| Formula | System | Theory | Remark | Forward activation energy [eV] | Reverse barrier [eV] | EFS − EIS [eV] |
|---|---|---|---|---|---|---|
| model 2 of the SiO2/Si(001) interface | Si dangling bond (backed by three Si, a centre of the Pb family) near the interface, 1.1 Å into the Si from interface 1, total charge 0, reaction: Si-H → H in one of that atom's back bonds | HSE | one path at one site in one model; this method missed its lab check | 1.69 | 0.22 | 1.47 |
| a C dangling bond (backed by three C, a C on a Si site of the top layer) near the interface of SiO2 on the polar faces of 4H-SiC (model 4) | 0.9 Å into the 4H-SiC from interface 1, the Si face, (0001), of 4H-SiC against SiO2, total charge 0, reaction: C• + H2O → C-OH + H | HISS | one path at one site in one model; not checked against measurements | 2.62 | 1.08 | 1.54 |